Simulation summary

Formula & System & Theory & Result \\
\hline
gaseous NiH(iPr-amd)⁻ & anion of: (N,N'-diisopropylacetamidinato)hydridonickel & ωB97M-V//ωB97X-D3(BJ) & spin multiplicity of the ground state 2 \\
gaseous V(N(CH3)2)Cl3 & - & ωB97M-V//ωB97X-D3(BJ) & ground-state spin multiplicity 2 \\
gaseous VEt3(OH)⁻ & anion of: triethyl(hydroxo)vanadium & ωB97M-V//ωB97X-D3(BJ) & spin multiplicity of the ground state 3 \\
gaseous CoCp(CO)(NCMe)⁺ & cation of: (acetonitrile)(carbonyl)(cyclopentadienyl)cobalt & ωB97M-V//ωB97X-D3(BJ) & spin multiplicity of the ground state 2 \\
gaseous Cr(CO)5(N2)⁺ & cation of: pentacarbonyl(dinitrogen)chromium & ωB97M-V//ωB97X-D3(BJ) & spin multiplicity of the ground state 2 \\
gaseous Ni(PH2)Cl & - & ωB97M-V//ωB97X-D3(BJ) & ground-state spin multiplicity 3 \\
gaseous VCl3(OtBu)⁺ & cation of: (tert-butoxo)trichlorovanadium & ωB97M-V//ωB97X-D3(BJ) & spin multiplicity of the ground state 1 \\
gaseous MnCp(CO)2(PH3)⁻ & in loosely held pieces, anion of: dicarbonyl(cyclopentadienyl)(phosphine)manganese & ωB97M-V//ωB97X-D3(BJ) & spin multiplicity of the ground state 2 \\
gaseous W(PF3)4⁺ & cation of: tetrakis(trifluorophosphine)tungsten & ωB97M-V//ωB97X-D3(BJ) & spin multiplicity of the ground state 2 \\
gaseous Co(NH2)(iPr-amd) & name: amido(N,N'-diisopropylacetamidinato)cobalt & ωB97M-V//ωB97X-D3(BJ) & spin multiplicity of the ground state 4 \\
gaseous Ru(cyclo[CH2CH2CHCHCH2CHCHCH])(CO)3 & - & ωB97M-V//ωB97X-D3(BJ) & ground-state spin multiplicity 2 \\
gaseous Rh(NH2)2Cl & - & ωB97M-V//ωB97X-D3(BJ) & ground-state spin multiplicity 1 \\